{"compound": "Sn(NMe2)4 adsorbed on bare monoclinic HfO2(001)", "system": "molecular adsorbate, areal density 0.95 nm⁻²", "method": "HSE06-D3//r2SCAN+rVV10", "remark": "not checked against measurements; the clean slab may have lower forms", "adsorption energy (negative if bound) [eV]": -4.41}
{"compound": "near-interfacial As atom occupying one Si site in a stack of SiO₂ on the polar planes of 4H-SiC", "system": "2.5 Å into the amorphous SiO2 from interface 2, the C face, (000-1), of 4H-SiC against SiO2, at a site bonded to 1 C + 3 O", "method": "hybrid DFT (HSE06)", "remark": "one site in one model; its depth differs with its charge", "total spin moment in charge state +1 [μB]": 0.00, "nearest-neighbor distance of the As atom, to O, charge state +1 [Å]": 1.671, "Q(As) from IAO analysis, charge state +1 [e]": 1.90}
{"compound": "Nb at the Ru/TiN coincidence phase boundary, (0001) plane of Ru against the Ti-terminated (111) plane of TiN", "system": "areal solute density 1/1.01 nm⁻², commensurate 16:13 surface cells, θ = 13.9°, ε(TiN) = 0.3%, 0.3%", "method": "DFT-PBEsol", "remark": "not checked against measurements; an idealized interface, with no sites tried inside the TiN", "ΔE_seg for the most stable segregation site, bulk Ru substitutional reference (negative = attractive) [eV]": -0.20}
{"compound": "polar orthorhombic (Pca21) HfO2 with Er on 6.25% of the cation sites and compensating vacancies on 1.56% of the O sites", "system": "(001) film at +2% biaxial strain, one quasi-random Hf30Er2O63 cell, uniform polarization reversal with oxygen crossing the cation planes, through Pbcm", "method": "HSE06 on r2SCAN+rVV10 geometries", "remark": "not checked against measurements", "ferroelectric switching barrier [meV per formula unit]": 202.8}
{"compound": "non-crystalline In-Ga oxide of metal composition In:Ga = 1:2", "system": "Ga atom (bonded to 5 O; 3.34 Å from the defect) at interstitial H (charge -1; as a hydroxyl; nearest metals Ga at 2.4 Å, Ga at 2.5 Å, Ga at 2.7 Å, Ga at 2.8 Å and In at 3.2 Å)", "method": "LAK on r2SCAN geometries", "remark": "such values missed their lab check; a learned potential made the glass; it may ionize in a larger cell; metals trap two of the electrons, and in HSE06 such forms are almost never as stable as charge +1", "gallium-71 quadrupolar coupling C_Q [MHz]": -12.4}
{"compound": "gas-phase addition Mo((CH3)3CN)2(N(CH3)2)2 + SiH4 → MoH(SiH3NC(CH3)3)((CH3)3CN)(N(CH3)2)2", "method": "ωB97X-D3(BJ)", "Hirshfeld charge on Mo in the product [e]": 0.73, "Hirshfeld charge on Si in the product [e]": 0.22}
{"compound": "fluorinated m-HfO₂(-111) with 18.3 F/nm²", "system": "reaction Hf(SCH3)4* → Hf vacancy + Hf(SCH3)4(g) at a top Hf atom (originally bonded to 6 F; already out on the surface, 6.3 Å from its lattice site), rebuilt surface structure, A_cell = 1.31 nm²", "method": "HSE06-D3(BJ)//r2SCAN+rVV10", "remark": "not checked against measurements; includes a rearrangement of the surface; the surface has many rebuilt forms, and lower ones may exist; the surface is metastable, as it has a lower form", "E_des of the etch product [eV]": 3.95}
{"compound": "bare β-Mo₂N(001)", "system": "ordered monolayer of the amine C6H7N (R-NH2 → RNH2*, R = phenyl), 3.69 × 10¹⁴ molecules/cm², 2 per cell", "method": "BEEF-vdW on rev-vdW-DF2 geometries", "remark": "not checked against measurements; r2SCAN+rVV10's magnetism here may be an artefact; the uncoated surface has a lower, rebuilt form; a ring has leant over, and binds through its carbons", "grafting energy per molecule from the vapour onto the ungrafted surface (favourable when negative) [eV]": -0.72}
{"compound": "wurtzite AlN", "system": "(Hf_Al–Vac_Al) defect complex, charge +1, spin 3/2, about Cs symmetry, nucleus: N with 3 Al at 1.89 to 1.94 Å, 3.54 Å from the atom with the most spin", "method": "PBEsol on HSE06 geometries", "remark": "the ground state is unsure", "a_iso(¹⁴N) [MHz]": 6.87, "axial part b of the ¹⁴N hyperfine interaction (A∥ = a_iso + 2b) [MHz]": 9.89, "quadrupolar coupling constant CQ for nitrogen-14 [MHz]": 4.08, "N↑ − N↓ in the atom's Voronoi cell [electrons]": 0.670}
{"compound": "TiF₂ on Al-terminated Al₃Ti(110) with 10.7 C atoms per nm² preadsorbed", "system": "1.4 nm² surface supercell", "method": "RPBE//rev-vdW-DF2", "remark": "the same calculation in rev-vdW-DF2 missed its lab check on clean surfaces; the surface itself rearranges; the layer rearranges into a lower form than its reference; an adsorbed state may be short-lived; the layer has a lower arrangement that the search missed; may include a further rebuilding of the surface", "E_form (ref. Ti(s), HF(g), H₂(g)) [eV]": -5.56, "change in adsorption energy relative to the clean surface (positive = weaker binding) [eV]": -2.27}
{"compound": "β-Si₃N₄(0001) with surface densities of 6.0 nm⁻² for NH₂ and 6.0 nm⁻² for NH", "system": "band of the bend of NH bonded to two Si (the highest in wavenumber of 4 such; one mode per cell) at the reacting site after the step N-H* + SiCl4 → N-SiCl3* + HCl, 1.5 nm² supercell", "method": "rev-vdW-DF2", "remark": "such values missed their lab check in r2SCAN+rVV10; the product may have lower forms", "band position (harmonic approximation) [1/cm]": 1259}
{"compound": "non-crystalline Ga-Zn oxide of metal composition Ga:Zn = 1:1", "system": "O atom (bonded to 2 Ga and 1 Zn; 3.78 Å from the defect) at interstitial H (charge -1; as a hydroxyl; nearest metals Zn at 2.4 Å, Zn at 2.4 Å, Zn at 2.6 Å, Zn at 2.7 Å and Zn at 3.2 Å)", "method": "LAK on r2SCAN geometries", "remark": "such values missed their lab check; a learned potential made the glass; metals trap two of the electrons; includes a lasting rearrangement of the glass", "¹⁷O quadrupole coupling constant (C_Q) [MHz]": 5.49}
{"compound": "theta-Al₂O₃", "space_group": "#12", "system": "Hf_Al, Al site with 6 O ligands, mean bond length 1.93 Å, net spin moment 1 μB when the charge is 0 and 0 μB when it is -1", "method": "HISS", "total mass-weighted distortion ΔQ (0/-1) [amu^½ Å]": 3.06, "largest atomic displacement between the 0 and -1 charge states [Å]": 0.31}
{"compound": "amorphous In-Ga-Zn oxide (In:Ga:Zn = 1:3:6)", "system": "O atom (bonded to 1 In, 1 Ga and 1 Zn; 3.83 Å from the defect) at an O vacancy holding one H (charge -1; as H on metal; the missing O was bonded to 3 In and 1 Zn; nearest metals In at 2.1 Å, Zn at 2.3 Å, In at 2.4 Å, In at 2.4 Å and In at 3.1 Å)", "method": "HSE06 on r2SCAN geometries", "remark": "such values missed their lab check; a learned potential made the glass; it may ionize in a larger cell; metals trap two of the electrons, and in HSE06 such forms are almost never as stable as charge +1", "¹⁷O quadrupole coupling constant (C_Q) [MHz]": 4.98}
{"compound": "CH₃OH* dissociation to CH₃O* and H* on Rh(211) with 1.7 preadsorbed methylcyclopentadienyl groups per nm²", "system": "1.78 nm² surface supercell", "method": "RPBE//rev-vdW-DF2", "remark": "the layer has a lower arrangement that the search missed", "forward barrier Ea,fwd, referenced to the adsorbed reactant [eV]": 0.72, "reverse Ea relative to isolated adsorbed products [eV]": 1.16}
{"compound": "GaAs", "space_group": "F-43m", "system": "Cd on Ga's site at the As core of the 90° Shockley partial, Burgers vector 1/6⟨112⟩, line along ⟨110⟩, glide plane (111), core structure: glide set, with the double-period reconstruction, one defect per 16.0 Å of line", "method": "DFT (r2SCAN)", "remark": "this method missed its lab check in Si; includes the potential of a charged line, which depends on the cell", "dislocation binding energy for a Fermi level 0.2 eV above the valence band maximum, positive if attractive [eV]": 0.73, "dislocation binding energy for a Fermi level 0.82 eV above the valence band maximum, positive if attractive [eV]": 0.73}
{"compound": "bilayer of PtSSe (S-Pt-Se from the bottom) in AbC CbA stacking", "system": "stacking listed bottom to top, anions in uppercase", "method": "optB86b-vdW", "remark": "not checked against measurements; sensitive to the choice of valence shells", "total energy relative to the AbC AcB stacking [meV per unit cell]": 113.30, "perpendicular distance between facing atomic planes of neighbouring layers [Å]": 3.684}
{"compound": "clean RuO₂(110) surface", "system": "ordered monolayer of the carboxylic acid C19H38O2 (R-COOH → RCOO* + H*, R = octadecyl, H* on a surface anion), 2.55 × 10¹⁴ molecules/cm², 1 per cell", "method": "optB88-vdW on rev-vdW-DF2 geometries", "remark": "not checked against measurements; r2SCAN+rVV10's magnetism here may be an artefact; noisy by about 0.05 eV", "substrate work function before coating [eV]": 5.75}
{"compound": "elementary step O₃* → O₂* + O* on O-covered Ru(10-15) with 8.9 preadsorbed O atoms per nm²", "system": "1.35 nm² surface supercell", "method": "optB88-vdW//rev-vdW-DF2", "remark": "the same calculation in rev-vdW-DF2 missed its lab check on clean surfaces' barriers; an adsorbed state may be short-lived; it may split as it lands; the layer rearranges into a higher form than its reference, and a lower one may exist; the search may have missed a lower arrangement of the layer; the barrier may be far too high, as the top wasn't joined to the reactant; no saddle, as the path falls straight to the products", "barrier along the proposed path, relative to the adsorbed reactant [eV]": 0.25}
{"compound": "zinc-blende ZnSe", "system": "In_Zn, charge state +1", "method": "hybrid DFT (HSE06)", "In–Se distance to the 4 nearest Se neighbors [Å]": 2.58, "force constant k of the In–Se stretch (4 nearest Se atoms) [eV/Å²]": 6.0}
{"compound": "ZrSi₂", "space_group": "#63", "system": "diffusion of interstitial P, in its equilibrium configuration P kicks out a host Si atom and occupies its site", "method": "RPBE on rescaled r2SCAN geometries", "remark": "not checked against measurements; a lower path may have been missed", "Em along [100] (no ZPE) [eV]": 0.94, "migration energy Em along [100] including r2SCAN ZPE [eV]": 0.93}
{"compound": "non-crystalline Ga₂O₃", "system": "O atom (of those within 4 Å) whose 1s level changes most at interstitial H (charge -1)", "method": "HSE06 ΔSCF on r2SCAN geometries", "remark": "not checked against measurements; a learned potential made the glass; some sites aren't minima in HSE06; some sites include a lasting rearrangement of the glass; most sites probably have a lower form", "O 1s ΔBE spread (1σ over 33 sites) [eV]": 0.49}
{"compound": "tetragonal (P42/nmc) Hf0.5Zr0.5O2 with N on 3.12% of the anion sites and F on 3.12% of the anion sites", "system": "stress-free, one quasi-random Hf16Zr16O60N2F2 cell", "method": "r2SCAN+rVV10", "remark": "not checked against measurements; the tetragonal cell is distorted, and is tetragonal only on average", "BH [GPa]": 187, "VRH shear modulus [GPa]": 69}
{"compound": "gaseous WCp", "system": "name: (cyclopentadienyl)tungsten", "method": "ωB97M-V//ωB97X-D3(BJ)", "remark": "a ground state's spin is unsure; a structure keeps a stray imaginary mode", "EA (adiabatic) [eV]": 0.80}